[LAK on r²SCAN+rVV10 geometries] Os-doped 2H-WS2 (P63/mmc) with 4.17% of W sites substituted (7.7×10²⁰ cm⁻³), bulk van der Waals crystal, ordered neutral dopants, lattice fixed at undoped-host r2SCAN+rVV10 values, mm2 (C2v) site, without spin-orbit coupling (remark: not checked against measurements; the valence band edge is ill-defined): theoretical mean energy of the impurity band in the gap (above the valence band edge) = 0.31 eV, theoretical bottom of the impurity band in the gap (above the valence band edge) = 0.19 eV, theoretical top of the impurity band in the gap (above the valence band edge) = 0.38 eV, filling of the impurity band in the gap = 100 %, share on Os of the impurity band in the gap = 24 %, share on Os's neighbors of the impurity band in the gap = 12 %